| Formula | Space group | Theory | Remark | Result |
|---|---|---|---|---|
| tetragonal InGaP2 (100) [zincblende (110)] on top of cubic PbS (100) | - | r2SCAN+rVV10 | - | separation work 0.459 J m-2; minimum interfacial distance 2.74 Å; dipole potential step across the interface 0.929 eV |
| orthorhombic La2TiO5 (010)/rhombohedral NaHoS2 (10-14) heterojunction | - | r2SCAN+rVV10 with HSE06 band edges | 4f levels left out | valence band step from NaHoS2 to La2TiO5 -1.92 eV; conduction band step from NaHoS2 to La2TiO5 0.0662 eV |
| Cr(110) on ZrN(001) (rock salt structure) | - | r2SCAN+rVV10 | - | ideal work of separation (W_sep) 2.55 J m-2; metal–substrate work of adhesion Wa (not exceeding 2σ_metal) 2.55 J m-2; angle of contact 101 deg; interface spacing 2.40 Å |
| tetragonal CuAlTe2 (110) on top of cubic Ca3SnO (110) | - | r2SCAN+rVV10 | - | separation work 0.957 J m-2; minimum interfacial distance 2.67 Å; dipole potential step across the interface 1.64 eV |
| trigonal NiTe2 (0001) on top of orthorhombic SrGa2Te4 (110), lattice match 2 | - | r2SCAN+rVV10 | - | minimum interfacial distance 2.73 Å; dipole potential step across the interface -0.476 eV |
| Fm-3m CoSi2(111) on I4/mmm Li2CN2(101) | - | r2SCAN+rVV10 | - | minimum interfacial distance 1.89 Å; dipole potential step across the interface 2.28 eV |
| P63/mmc Ti(0001) on P-3m1 SrZn2As2(10-11) | - | r2SCAN+rVV10 | this method failed a lab check: work of separation | separation work 1.91 J m-2 |
| tetragonal HfO2 (001) on top of rhombohedral MgTiO3 (0001), lattice match 4 | - | r2SCAN+rVV10 | - | separation work 1.08 J m-2; minimum interfacial distance 1.92 Å; dipole potential step across the interface 1.53 eV |
| orthorhombic ZrSi2 (021) on top of tetragonal AlGaAs2 (112) [zincblende (110)] | - | r2SCAN+rVV10 with HSE06 band edges | this method failed a lab check: a barrier's change between two metals on one substrate | ΦBn 0.697 eV; ΦBp 1.05 eV |
| orthorhombic K2Se3 (010) on top of cubic NaCl (100) | - | r2SCAN+rVV10 | - | separation work 0.318 J m-2; minimum interfacial distance 2.99 Å; dipole potential step across the interface -0.636 eV |
| GaBe2CuS4 | I-4, No. 82 | r²SCAN | - | volumetric mass density 3.55 g/cm^3; E_hull (compound itself excluded from the hull) 16 meV/atom; cohesive energy of the solid 4.22 eV atom⁻¹ |
| Pa-3 PdAs2(111) on Fddd TiSi2(010) | - | r2SCAN+rVV10 | - | separation work 2.65 J m-2; minimum interfacial distance 2.42 Å; contact potential Vc 0.151 eV |
| Nb3Ni/SiO2 stack | - | r2SCAN with HSE06 band edges | a learned potential made the glass; doubtful | ΦBp 5.25 eV |
| orthorhombic Bi2TeO6 (010)/cubic BeSe (110) heterojunction | - | r2SCAN+rVV10 with HSE06 band edges | - | valence band step from BeSe to Bi2TeO6 -1.62 eV; conduction band step from BeSe to Bi2TeO6 -1.99 eV |
| orthorhombic AgCd2GaS4 (100) on top of cubic RuSi (100) | - | r2SCAN+rVV10 | - | separation work 1.63 J m-2; minimum interfacial distance 2.33 Å; dipole potential step across the interface 0.481 eV |
| hexagonal BN (0001) on top of tetragonal CuGaSe2 (110), lattice match 3 | - | r2SCAN+rVV10 | - | separation work 0.250 J m-2; minimum interfacial distance 3.28 Å; dipole potential step across the interface -0.116 eV |